HSE06+D3 run on NbSe2I2 (C2/m, monoclinic), two-dimensional crystal, 1L finished: calculated direct band gap = 2.113 eV